First-principles data

1. Li3U3Sb4 (I-43d): r²SCAN (remark: the magnetic order is undecided) net magnetization 0.90 μB/atom